DFT results

Calculations on an O atom (bonded to 2 In and 1 Ga; 3.09 Å from the defect) at an O vacancy (charge 0; the missing O was bonded to 3 In; nearest metals In at 1.7 Å, In at 1.9 Å, In at 2.0 Å, Zn at 3.1 Å and Zn at 3.4 Å) in low-density amorphous InGaZnO₄ (4.75 g/cm³) with DFT-r2SCAN (remark: such values missed their lab check; a learned potential made the glass) yield a quadrupole coupling C_Q of ¹⁷O of 3.17 MHz and a field-gradient asymmetry η of 0.59.